First-principles data

Task: estimate the PBEsol+DMFT at 600 K, paramagnetic result for Mo2O2BrCl5 (P21).
Answer: largest equal-time local moment ⟨m_z²⟩^(1/2) from dynamical mean-field theory (DMFT) 1.73 μ_B, largest PM-state long-lived site magnetic moment along one axis calculated with DMFT 0.89 μ_B and paramagnetic bandgap E_g calculated with DMFT 0.4 eV

Task: estimate the PBEsol+DMFT at 600 K, paramagnetic result for ZnNiRuO4 (P4122).
Answer: largest equal-time local moment ⟨m_z²⟩^(1/2) from dynamical mean-field theory (DMFT) 2.01 μ_B, largest PM-state long-lived site magnetic moment along one axis calculated with DMFT 1.84 μ_B and paramagnetic bandgap E_g calculated with DMFT 0.0 eV